{"formula": "BaZnS2O8", "sg": "P-3, no. 147", "xc": "DFT (PBEsol)", "bulk modulus [GPa]": 42}
{"formula": "Ge3STe2", "sg": "Cm, no. 8", "xc": "HISS", "average volume per atom [Å^3/atom]": 25.9}